Computed values

r2SCAN+rVV10 run on Si2Cl6 on the hydroxylated (-111) facet of monoclinic-phase ZrO2 bearing 4.5 bridging OH nm⁻², adsorbed without dissociation, 0.75/nm² (remark: partly dissociated, with a bond stretched by over 18%; a bond of the surface opens) finished: shortest bond from adsorbate Cl to surface Zr = 2.66 Å, shortest bond from adsorbate Si to surface O = 1.73 Å, minimum H-bond length, surface O-H···Cl (H···acceptor distance) = 2.06 Å, largest Δr(Si–Cl) upon adsorption = 0.501 Å, maximum change in Si–Si bond length upon adsorption = 0.058 Å